Computed values

According to DFT (r2SCAN), an O vacancy near the interface of amorphous HfO2 on amorphous SiO2 (0.3 Å into the amorphous HfO2 from interface 1) (remark: one site in one model; the glass itself may hold the carrier; the same calculation in HSE06 missed its lab check) has a (0/-1) charge transition level above the VBM of amorphous HfO2 of 4.07 eV and a (-1/-2) charge transition level above the VBM of amorphous HfO2 of 4.19 eV.